First-principles data

Crystal	Symmetry	Theory	Result
Bi2Te2O7	C2/m	the study of doping limits (r²SCAN, against HSE06's band edges)	lowest Fermi level attainable by p-type doping, referenced to the VBM 1.54 eV
ZnAlPS	R3m	the study of doping limits (r²SCAN, against HSE06's band edges)	lowest Fermi level attainable by p-type doping, referenced to the VBM 0.73 eV; n-type doping limit (E_CBM − E_F) 0.69 eV
Zn2BeO3	Cmc21	the study of doping limits (r²SCAN, against HSE06's band edges)	lowest Fermi level attainable by p-type doping, referenced to the VBM 0.40 eV; n-type doping limit (E_CBM − E_F) -0.56 eV; lower of the n-type and p-type doping limits -0.56 eV
Ba3SiO	#62	the study of doping limits (r²SCAN+rVV10, against HSE06's band edges)	lowest Fermi level attainable by p-type doping, referenced to the VBM -0.12 eV
Ca2GaSbO6	#14	the study of doping limits (r²SCAN, against HSE06's band edges)	lowest Fermi level attainable by p-type doping, referenced to the VBM 1.94 eV; n-type doping limit (E_CBM − E_F) 0.50 eV
LaOS	#64	the study of doping limits (r²SCAN, against HSE06's band edges)	lowest Fermi level attainable by p-type doping, referenced to the VBM -0.77 eV
Sb2Se2S	#62	the study of doping limits (r²SCAN+rVV10, against HSE06's band edges)	lowest Fermi level attainable by p-type doping, referenced to the VBM 0.19 eV; n-type doping limit (E_CBM − E_F) 0.35 eV; larger of the doping-limit offsets E_C − E_lim(n) and E_lim(p) − E_V 0.35 eV
ZnAlAsSe	#160	the study of doping limits (r²SCAN, against HSE06's band edges)	lowest Fermi level attainable by p-type doping, referenced to the VBM 0.37 eV; n-type doping limit (E_CBM − E_F) 0.44 eV; larger of the doping-limit offsets E_C − E_lim(n) and E_lim(p) − E_V 0.44 eV
zinc-blende ZnTe	-	the study of doping limits (r²SCAN+rVV10, against HSE06's band edges)	lowest Fermi level attainable by p-type doping, referenced to the VBM -0.62 eV; n-type doping limit (E_CBM − E_F) 0.52 eV
β-NaFeO2-type zinc germanium nitride	-	the study of doping limits (r²SCAN, against HSE06's band edges)	lowest Fermi level attainable by p-type doping, referenced to the VBM 1.24 eV; n-type doping limit (E_CBM − E_F) -0.02 eV
AgZnGaTe3	I-42d	the study of doping limits (r²SCAN, against HSE06's band edges)	lowest Fermi level attainable by p-type doping, referenced to the VBM 0.10 eV; n-type doping limit (E_CBM − E_F) 0.52 eV; larger of the doping-limit offsets E_C − E_lim(n) and E_lim(p) − E_V 0.52 eV
tetragonal barium molybdate	-	the study of doping limits (r²SCAN, against HSE06's band edges)	lowest Fermi level attainable by p-type doping, referenced to the VBM 1.46 eV
Sb3AsTe6	#160	the study of doping limits (r²SCAN+rVV10, against HSE06's band edges)	lowest Fermi level attainable by p-type doping, referenced to the VBM -0.29 eV; n-type doping limit (E_CBM − E_F) 0.24 eV
Ga4GeSb2Te	I-4	the study of doping limits (r²SCAN, against HSE06's band edges)	lowest Fermi level attainable by p-type doping, referenced to the VBM -0.02 eV; n-type doping limit (E_CBM − E_F) 0.50 eV; larger of the doping-limit offsets E_C − E_lim(n) and E_lim(p) − E_V 0.50 eV
CdGa4As4S	R3m	the study of doping limits (r²SCAN, against HSE06's band edges)	lowest Fermi level attainable by p-type doping, referenced to the VBM -0.23 eV; n-type doping limit (E_CBM − E_F) -0.18 eV; lower of the n-type and p-type doping limits -0.23 eV
Cu2CdSnTe2Se2	#5	the study of doping limits (r²SCAN+rVV10, against HSE06's band edges)	lowest Fermi level attainable by p-type doping, referenced to the VBM 0.02 eV; n-type doping limit (E_CBM − E_F) 0.198 eV
Ga5GeSb3Te	#1	the study of doping limits (r²SCAN+rVV10, against HSE06's band edges)	lowest Fermi level attainable by p-type doping, referenced to the VBM -0.04 eV; n-type doping limit (E_CBM − E_F) 0.60 eV
PbSb2O6-type strontium metaantimonate	#162	the study of doping limits (r²SCAN, against HSE06's band edges)	lowest Fermi level attainable by p-type doping, referenced to the VBM 1.14 eV; n-type doping limit (E_CBM − E_F) -0.84 eV
La2ZnO4	#138	the study of doping limits (r²SCAN, against HSE06's band edges)	lowest Fermi level attainable by p-type doping, referenced to the VBM -0.21 eV; n-type doping limit (E_CBM − E_F) 1.569 eV
Al2SeO6	P42/mnm	the study of doping limits (r²SCAN+rVV10, against HSE06's band edges)	lowest Fermi level attainable by p-type doping, referenced to the VBM 0.14 eV; n-type doping limit (E_CBM − E_F) 0.81 eV
TaNb3V4O20	Pm	the study of doping limits (r²SCAN, against HSE06's band edges)	lowest Fermi level attainable by p-type doping, referenced to the VBM 1.90 eV
Bi2SeS2	#62	the study of doping limits (r²SCAN+rVV10, against HSE06's band edges)	lowest Fermi level attainable by p-type doping, referenced to the VBM 0.38 eV; n-type doping limit (E_CBM − E_F) 0.098 eV
Ca3SnSe4	#47	the study of doping limits (r²SCAN+rVV10, against HSE06's band edges)	lowest Fermi level attainable by p-type doping, referenced to the VBM -1.14 eV; n-type doping limit (E_CBM − E_F) 1.04 eV
Zn3Ga2Ge3N8	#81	the study of doping limits (r²SCAN, against HSE06's band edges)	lowest Fermi level attainable by p-type doping, referenced to the VBM 1.74 eV; n-type doping limit (E_CBM − E_F) 0.38 eV; larger of the doping-limit offsets E_C − E_lim(n) and E_lim(p) − E_V 1.74 eV